First-principles data

amorphous Ga-Zn oxide (Ga:Zn = 2:1), Ga atom (bonded to 4 O; 3.16 Å from the defect) at interstitial H (charge -1; as H on metal; nearest metals Zn at 1.7 Å, Ga at 1.7 Å, Ga at 3.2 Å, Ga at 3.3 Å and Ga at 3.4 Å) | LAK on r²SCAN geometries (remark: such values missed their lab check; a learned potential made the glass; usually not the lowest form at this charge; includes a lasting rearrangement of the glass) | C_Q(⁷¹Ga) -11.3 MHz
amorphous In-Ga-Zn oxide (In:Ga:Zn = 1:4:1), Ga atom (bonded to 5 O; 3.14 Å from the defect) at interstitial H (charge -1; as H on metal; nearest metals Zn at 1.8 Å, In at 1.9 Å, Ga at 2.9 Å, Zn at 2.9 Å and In at 3.1 Å) | r²SCAN (remark: such values missed their lab check; a learned potential made the glass; usually not the lowest form at this charge) | C_Q(⁷¹Ga) 12.9 MHz | electric field gradient asymmetry parameter 0.84
amorphous InGaZnO_x (In/Ga/Zn molar ratio 5/1/6), Ga atom (bonded to 4 O; 3.09 Å from the defect) at interstitial H (charge -1; as a hydroxyl; nearest metals Zn at 2.4 Å, Zn at 2.4 Å, In at 2.6 Å, In at 2.7 Å and Ga at 3.1 Å) | r²SCAN (remark: such values missed their lab check; a learned potential made the glass; it may ionize in a larger cell; metals trap two of the electrons, and in HSE06 such forms are almost never as stable as charge +1) | C_Q(⁷¹Ga) 20.8 MHz | electric field gradient asymmetry parameter 0.50
non-crystalline Ga2O3, Ga atom (bonded to 5 O at 1.87 to 2.16 Å), no defects, quench #7 | LAK on r²SCAN geometries (remark: such values missed their lab check; a learned potential made the glass) | C_Q(⁷¹Ga) -20.3 MHz
amorphous In-Ga mixed oxide with a molar In-to-Ga ratio of 1:1, Ga atom (bonded to 4 O; 3.89 Å from the defect) at an O vacancy holding two H (charge +2; as one H on metal and a hydroxyl; the missing O was bonded to 3 In and 1 Ga; nearest metals In at 2.0 Å, In at 2.2 Å, Ga at 2.4 Å, In at 2.8 Å and In at 3.8 Å) | r²SCAN (remark: such values missed their lab check; a learned potential made the glass) | C_Q(⁷¹Ga) -27.6 MHz | electric field gradient asymmetry parameter 0.65
amorphous Ga-Zn mixed oxide with a molar Ga-to-Zn ratio of 1:2, Ga atom (bonded to 4 O at 1.83 to 1.86 Å) (the highest in coupling of 3 such), no defects, quench #4 | LAK on r²SCAN geometries (remark: such values missed their lab check; a learned potential made the glass) | C_Q(⁷¹Ga) 18.1 MHz
amorphous In-Ga-Zn oxide (In:Ga:Zn = 1:2:1), Ga atom (neighbours O at 1.86, 1.90 and 1.93 Å; H at 1.54 Å; nearest metal Ga at 3.21 Å; 1.54 Å from the defect) at interstitial H (charge -1; as H on metal; nearest metals Ga at 1.5 Å, Ga at 2.6 Å, Ga at 2.8 Å, Ga at 3.4 Å and Zn at 3.4 Å) | r²SCAN (remark: such values missed their lab check; a learned potential made the glass; usually not the lowest form at this charge; includes a lasting rearrangement of the glass) | C_Q(⁷¹Ga) -28.6 MHz | electric field gradient asymmetry parameter 0.35
amorphous InGaZnO_x (In/Ga/Zn molar ratio 2/1/3), Ga atom (bonded to 4 O; 3.98 Å from the defect) at interstitial H (charge -1; as H on metal; nearest metals In at 1.9 Å, In at 2.0 Å, In at 3.0 Å, Zn at 3.5 Å and Zn at 3.6 Å) | LAK on r²SCAN geometries (remark: such values missed their lab check; a learned potential made the glass; usually not the lowest form at this charge; includes a lasting rearrangement of the glass) | C_Q(⁷¹Ga) -13.1 MHz
amorphous Ga-Zn oxide (Ga:Zn = 1:1), Ga atom (bonded to 5 O; 2.70 Å from the defect) at interstitial H (charge +1; as a hydroxyl; nearest metals Zn at 2.4 Å, Zn at 2.4 Å, Zn at 2.4 Å, Zn at 2.7 Å and Ga at 2.7 Å) | LAK on r²SCAN geometries (remark: such values missed their lab check; a learned potential made the glass) | C_Q(⁷¹Ga) -19.6 MHz
amorphous InGaZnO4 generated with a cooling rate of 3 K/ps, Ga atom (bonded to 4 O; 3.65 Å from the defect) at an O vacancy (charge +2; the missing O was bonded to 2 In and 1 Ga; nearest metals Ga at 2.3 Å, In at 2.5 Å, Zn at 2.6 Å, In at 2.9 Å and Zn at 3.2 Å) | r²SCAN (remark: such values missed their lab check; a learned potential made the glass; includes a lasting rearrangement of the glass) | C_Q(⁷¹Ga) 13.0 MHz | electric field gradient asymmetry parameter 0.79
amorphous InGaZnO_x (In/Ga/Zn molar ratio 2/3/1), Ga atom (bonded to 5 O; 3.25 Å from the defect) at an O vacancy (charge 0; the missing O was bonded to 2 In and 2 Ga; nearest metals Ga at 1.6 Å, In at 1.8 Å, In at 2.5 Å, Ga at 2.8 Å and Zn at 2.9 Å) | HSE06 on r²SCAN geometries (remark: such values missed their lab check; a learned potential made the glass) | C_Q(⁷¹Ga) -17.2 MHz
amorphous In-Ga-Zn oxide (In:Ga:Zn = 1:3:6), Ga atom (bonded to 4 O; 2.59 Å from the defect) at interstitial H (charge +1; as a hydroxyl; nearest metals Zn at 2.4 Å, Zn at 2.4 Å, Zn at 2.5 Å, Ga at 2.6 Å and Zn at 2.6 Å) | HSE06 on r²SCAN geometries (remark: such values missed their lab check; a learned potential made the glass; the sign means little, as η is near 1) | C_Q(⁷¹Ga) 11.1 MHz
amorphous Ga-Zn mixed oxide with a molar Ga-to-Zn ratio of 1:5, Ga atom (bonded to 5 O at 1.87 to 2.30 Å), no defects, quench #7 | LAK on r²SCAN geometries (remark: such values missed their lab check; a learned potential made the glass; the sign means little, as η is near 1) | C_Q(⁷¹Ga) -15.0 MHz
amorphous Ga-Zn oxide (Ga:Zn = 5:1), Ga atom (bonded to 4 O at 1.81 to 1.85 Å), defect-free, quenched sample 5 | r²SCAN with semicore states (remark: such values missed their lab check; a learned potential made the glass) | C_Q(⁷¹Ga) 14.8 MHz
amorphous InGaZnO_x (In/Ga/Zn molar ratio 2/1/2), Ga atom (bonded to 4 O; 2.35 Å from the defect) at an O vacancy holding two H (charge +2; as one H on metal and a hydroxyl; the missing O was bonded to 1 In, 1 Ga and 1 Zn; nearest metals Ga at 1.7 Å, In at 2.3 Å, Zn at 2.4 Å, In at 3.3 Å and Zn at 3.4 Å) | r²SCAN (remark: such values missed their lab check; a learned potential made the glass) | C_Q(⁷¹Ga) 29.2 MHz | electric field gradient asymmetry parameter 0.45
amorphous In-Ga mixed oxide with a molar In-to-Ga ratio of 1:5, Ga atom (bonded to 4 O at 1.81 to 1.90 Å), no defects, quench #7 | LAK on r²SCAN geometries (remark: such values missed their lab check; a learned potential made the glass) | C_Q(⁷¹Ga) 15.5 MHz
amorphous In-Ga-Zn oxide (In:Ga:Zn = 3:2:1), Ga atom (bonded to 4 O; 3.49 Å from the defect) at an O vacancy (charge 0; the missing O was bonded to 1 In, 2 Ga and 1 Zn; nearest metals Ga at 1.8 Å, In at 1.8 Å, Zn at 2.5 Å, Ga at 2.5 Å and Ga at 3.5 Å) | LAK on r²SCAN geometries (remark: such values missed their lab check; a learned potential made the glass) | C_Q(⁷¹Ga) 2.2 MHz
amorphous In-Ga mixed oxide with a molar In-to-Ga ratio of 1:2, Ga atom (bonded to 4 O; to 5 O without the defect; 2.81 Å from the defect) at interstitial H (charge -1; as a hydroxyl; nearest metals Ga at 2.4 Å, In at 2.7 Å, Ga at 2.8 Å, Ga at 3.1 Å and Ga at 3.2 Å) | LAK on r²SCAN geometries (remark: such values missed their lab check; a learned potential made the glass; metals trap two of the electrons, and in HSE06 such forms are almost never as stable as charge +1; includes a lasting rearrangement of the glass) | C_Q(⁷¹Ga) 13.7 MHz
amorphous InGaZnO_x (In/Ga/Zn molar ratio 4/2/3), Ga atom (bonded to 5 O; 3.57 Å from the defect) at an O vacancy (charge 0; the missing O was bonded to 1 In, 1 Ga and 1 Zn; nearest metals Ga at 1.7 Å, Zn at 1.9 Å, In at 2.4 Å, Zn at 3.0 Å and Zn at 3.5 Å) | LAK on r²SCAN geometries (remark: such values missed their lab check; a learned potential made the glass) | C_Q(⁷¹Ga) 18.9 MHz
amorphous InGaZnO_x (In/Ga/Zn molar ratio 1/3/2), Ga atom (bonded to 5 O; to 4 O without the defect; 3.54 Å from the defect) at interstitial H (charge -1; as H on metal; nearest metals Ga at 1.6 Å, Zn at 2.3 Å, Zn at 2.4 Å, Ga at 2.7 Å and Zn at 3.1 Å) | LAK on r²SCAN geometries (remark: such values missed their lab check; a learned potential made the glass; usually not the lowest form at this charge) | C_Q(⁷¹Ga) -12.7 MHz
amorphous InGaZnO_x (In/Ga/Zn molar ratio 1/1/2), Ga atom (bonded to 4 O; 3.61 Å from the defect) at an O vacancy (charge +2; the missing O was bonded to 1 In, 1 Ga and 1 Zn; nearest metals In at 2.2 Å, Ga at 2.3 Å, Zn at 2.4 Å, Zn at 3.2 Å and Zn at 3.3 Å) | HSE06 on r²SCAN geometries (remark: such values missed their lab check; a learned potential made the glass) | C_Q(⁷¹Ga) -23.1 MHz
amorphous InGaZnO_x (In/Ga/Zn molar ratio 4/1/1), Ga atom (bonded to 5 O; 3.56 Å from the defect) at interstitial H (charge -1; as a hydroxyl; nearest metals In at 2.6 Å, In at 2.7 Å, In at 2.7 Å, In at 2.7 Å and In at 2.7 Å) | HSE06 on r²SCAN geometries (remark: such values missed their lab check; a learned potential made the glass; the structure isn't a minimum in HSE06; it may ionize in a larger cell; metals trap two of the electrons, and in HSE06 such forms are almost never as stable as charge +1) | C_Q(⁷¹Ga) -12.8 MHz